Computed values

KRbRuO$_2$Cl$_4$ in I-4m2, no. 119 by PBEsol => highest zone-centre vibration of the computed cell 895.7 cm⁻¹